α-cristobalite SiO2(101) with 4.9 single silanols per nm², band of the O-H stretch of hydrogen-bonded OH bonded to Hf and Si (one mode per cell) at the reacting site after the step Hf-O-H* + InMe3 → Hf-O-InMe2* + CH4 (earlier: HfCl4 binds at O-H and loses Cl as HCl, then H2O replaces the grafted group's Cl with OH, releasing HCl (three times)), 1.6 nm² cell by r2SCAN+rVV10 (remark: the product may have lower forms) -> d_avg of the bonds involved in the stretching mode 0.973 Å, interatomic force constant along the bond axis, from the Cartesian Hessian 44.2 eV/Å², length of the H···O hydrogen bond 2.06 Å